DFT results

formula	case	theory	remark	log10 k (Eyring, per bond, k in s⁻¹, 80 °C, 1 M etchant)
the aqueous cleavage of the Ge-H bond of Ge(GeH3)2(OH)-H (a cluster model of germanium) by HF2⁻	3 further explicit waters, etchant at 1 mol/L, associative path	r2SCAN-D4/SMD//B3LYP-D4	this method missed its lab check; the change with temperature is unreliable; ωB97M-V's barriers for Ge and SiGe are far above those from measured etch rates	-3.4